Calculated properties

We ran r2SCAN meta-GGA on Na2ZnGeO4 (Pc) and found that its incompressibility is 78 GPa.

We ran r2SCAN meta-GGA on Sc15SnGe32 (Cm) and found that its incompressibility is 80 GPa.

We ran r²SCAN+rVV10 on Sn₂AgSe₃ (C2/m) and found that its incompressibility is 65 GPa.

When Cu₂GeTeSe₂ (Imm2) is calculated with r²SCAN+rVV10, the incompressibility is 67 GPa.

We ran r2SCAN meta-GGA on Y2Ni16Zn (R3m) and found that its incompressibility is 171 GPa.

When RuMgCe (C2/m) is calculated with r2SCAN meta-GGA, the incompressibility is 55 GPa.

When alpha-gallium oxide hydroxide is calculated with r²SCAN+rVV10, the incompressibility is 148 GPa.

We ran r²SCAN+rVV10 on MgZrIn2 (I4/mmm) and found that its incompressibility is 79 GPa.

When NiYBN (P4/nmm) is calculated with r²SCAN+rVV10, the incompressibility is 198 GPa.

When PbCu₂Tm₂ (P4/mbm) is calculated with r2SCAN meta-GGA, the incompressibility is 82 GPa.

When Yb₅Si₃ (I4/mcm) is calculated with r2SCAN meta-GGA, the incompressibility is 53 GPa.

We ran r2SCAN meta-GGA on Hg₂CuBS₄ (Pmn2₁) and found that its incompressibility is 76 GPa.

When chalcopyrite cadmium silicon diarsenide is calculated with r2SCAN meta-GGA, the incompressibility is 69 GPa.

We ran r2SCAN meta-GGA on HfPd5Ge (P4/mmm) and found that its incompressibility is 177 GPa.

We ran r²SCAN+rVV10 on Mg4ZnO5 (C2/m) and found that its incompressibility is 175 GPa.

When VPd6Au (Fm-3m) is calculated with r2SCAN meta-GGA, the incompressibility is 176 GPa.

We ran r2SCAN meta-GGA on SrZr(BO3)2 (R-3) and found that its incompressibility is 110 GPa.

We ran r²SCAN+rVV10 on TlGeF₃ (P1) and found that its incompressibility is 15 GPa.

When Ga₇AuCa₂ (P4mm) is calculated with r2SCAN meta-GGA, the incompressibility is 68 GPa.

When SrLu2O4 (Cmcm) is calculated with r2SCAN meta-GGA, the incompressibility is 139 GPa.

We ran r2SCAN meta-GGA on Ta₃Ti (Fm-3m) and found that its incompressibility is 169 GPa.

We ran r2SCAN meta-GGA on Ga₃Pd₂Sr (Cmcm) and found that its incompressibility is 85 GPa.

We ran r2SCAN meta-GGA on WSc₆O₁₂ (R-3) and found that its incompressibility is 181 GPa.

When Mn₈MgSi₁₀O₃₀ (P1) is calculated with r²SCAN+U, the incompressibility is 105 GPa.

When IrCa₂O₅ (Pnma) is calculated with r²SCAN+rVV10, the incompressibility is 98 GPa.

When V₃NbTa₄ (Pmmm) is calculated with r2SCAN meta-GGA, the incompressibility is 166 GPa.

We ran r2SCAN meta-GGA on GdNa₃I₂Br₄ (P2₁/c) and found that its incompressibility is 16 GPa.

When SrBi2Te4 (R-3m) is calculated with r2SCAN meta-GGA, the incompressibility is 22 GPa.

When Sn₂Ni₄Sm (I4/mcm) is calculated with r2SCAN meta-GGA, the incompressibility is 136 GPa.

When Y3ScO6 (R-3) is calculated with r2SCAN meta-GGA, the incompressibility is 156 GPa.

We ran r2SCAN meta-GGA on barium metasilicate (P2₁/c) and found that its incompressibility is 74 GPa.

When Y₃SbTe₂ (C2/m) is calculated with DFT (PBEsol), the incompressibility is 67 GPa.